Calculated properties

Within r2SCAN+D3(BJ), GeCl3F3Si (#12) (at 1 GPa) is found to have a cell volume per atom of 21.2 Å3/atom.